DFT results

| Compound | Symmetry | System | Functional | Remark | Result |
|---|---|---|---|---|---|
| Pt-Ag compound Pt7Ag5 | C2/m | - | DFT (PBEsol) | - | calculated E_g 0.00 eV |
| scandium indium nitride (Sc2InN3) | Pmmm | neutral nitrogen vacancy (VN) (site 4 of 4), 48-atom supercell | hybrid DFT (HSE06) | - | calculated E_gap (HOMO-LUMO) 0.000 eV |
| scandium sulfide (Sc2S) | P6_3/mmc | - | DFT (PBEsol) | - | cell volume per atom 20.1 Å³/atom |
| Mg-Ta-Pd compound Mg3TaPd4 | P4/mmm | (110) surface plane, film 8.3 angstroms in thickness | HSE12s | - | density of states within about 0.2 eV of the Fermi energy 0.445 states/eV per atom |
| RaCoO6At | P312 | - | DFT (PBEsol) | - | E_form -1.22 eV/atom |
| HfRhPdSn | F-43m | neutral Pd vacancy, 32-atom cell, from the pure elements | SevenNet-l3i5 (machine-learned potential) | - | E_form 0.76 eV |
| Hf-Ru-Zn compound Hf3RuZn2 | P4/mmm | (110) surface plane, film 9.1 angstroms in thickness | DFT (PBEsol) | - | electron work function 4.31 eV |
| Au3CuIn2Sn6 | P-3m1 | - | PET-MAD-S 1.6 (machine-learned potential) | without LO-TO splitting | highest optical phonon frequency at Γ 157 cm^-1 |